Simulation summary

formula	case	functional	angle of the motion from a ⟨110⟩ direction (for the defect's P) [degrees]
zinc-blende gallium monophosphide	P self-interstitial, charge -1, C2 symmetry, local vibrational mode: the 4th highest of 4 found about its light atoms, in a phonon gap	r2SCAN meta-GGA	12